phonons alone in r2SCAN, at 300 K gives Sc2TlN (P63/mmc) an electronic mean free path ℓ at room temperature calculated with r²SCAN of 6.8 nm.
phonons alone in r2SCAN, at 300 K predicts that Sc3ZrN4 (Pm-3m) has an electronic mean free path ℓ at room temperature calculated with r²SCAN of 16.2 nm.
phonons alone in r2SCAN, at 300 K gives NaTi2CO2 (P-3m1) an electronic mean free path ℓ at room temperature calculated with r²SCAN of 6.1 nm.
phonons alone in r2SCAN, at 300 K gives NiCuAl2Si2 (R3m) an electronic mean free path ℓ at room temperature calculated with r²SCAN of 28.7 nm.